r2SCAN run on ScMn2B2 (space group I4/mmm) finished: quadrupole coupling size (Mn) = 21.2 MHz, highest NQR line (Mn) = 6.36 MHz, field gradient Vzz (B) = -0.33 ×10²¹ V/m², field gradient's asymmetry (B) = 0.00, quadrupole coupling size (B) = 0.326 MHz, highest NQR line (B) = 0.163 MHz
r²SCAN shifted to the HSE06 gap run on Sr3Pt2O6 (space group C2/c) finished: refractive index at long wavelengths = 2.15, electronic permittivity = 4.60, refractive index at 589 nm = 2.21, birefringence at long wavelengths = 0.162, birefringence at 589 nm = 0.186, Abbe number = 24